First-principles data

compound, case, method, remark, result
Si in place of one Al atom 5.8 Å below the Al-terminated RuAl(100) surface, -, RPBE on rescaled rev-vdW-DF2 geometries, the same calculation in rev-vdW-DF2 missed its lab check on pure metals, reaction energy ΔE for host + Si(s) → Si-substituted host + Al(s) -0.36 eV
Si-terminated Mo3Si(110) with one Mo atom 1.5 Å below the surface replaced by Cu, off-site relaxation of Cu, RPBE on rescaled rev-vdW-DF2 geometries, the same calculation in rev-vdW-DF2 missed its lab check on pure metals, "reaction energy ΔE for host + Cu(s) → Cu-substituted host + Mo(s) 1.20 eV; seg. energy (ref. like site at depth 4.1 Å, negative favors this site) -0.50 eV"
substitutional S impurity at a lattice site 2.4 Å beneath the (111) surface of Al, off-site relaxation of S, RPBE on rescaled rev-vdW-DF2 geometries, the same calculation in rev-vdW-DF2 missed its lab check on pure metals, "formation energy of substitutional S on the Al site relative to H2S(g) − H2(g) and Al(s) 0.63 eV; seg. energy (ref. like site at depth 4.7 Å, negative favors this site) -0.23 eV"
one Ge-for-Si substitution 4.6 Å deep in NiSi2(111) with Si termination, -, BEEF-vdW on rescaled rev-vdW-DF2 geometries, the same calculation in rev-vdW-DF2 missed its lab check on pure metals, reaction energy ΔE for host + Ge(s) → Ge-substituted host + Si(s) 0.46 eV